Computed values

[DFT (r2SCAN)] Ti2Pt, slab model of the (100) surface, about 8 Å thick, with Ag for the outermost Pt: electron work function = 3.7 eV
[DFT-PBEsol] SrCuZnGe2, (100) film, about 9 Å thick (on the ordered crystal's own axes), with In for the outermost Zn: electron work function = 3.8 eV
[hybrid DFT (HSE06)] Pt2AgZn2, slab model of the (100) surface, about 7 Å thick (on the ordered crystal's own axes), with Pd for the outermost Pt: electron work function = 4.3 eV
[DFT (r2SCAN)] hexagonal CeSn (P6_3/mmc, hexagonal), (10-10) surface, 11.3 Å film: electron work function = 2.5 eV
[DFT (LDA)] B2 ScZn (Pm-3m, cubic), (110) surface, 11.7 Å film: electron work function = 4.0 eV
[hybrid DFT (HSE06)] Au3In5Sn, slab model of the (010) surface, about 14 Å thick ({110} on the underlying cubic axes), with Sb for the outermost In: electron work function = 4.3 eV
[DFT (LDA)] β-USi2 (P6/mmm, hexagonal), (11-20) surface, 8.0 Å film: electron work function = 4.0 eV [experimental value: USi2 (phase not stated): work function 3 eV (thermionic emission)]
[DFT (LDA)] tetragonal TiMo2 (I4/mmm, tetragonal), (110) surface, 11.0 Å film: electron work function = 4.8 eV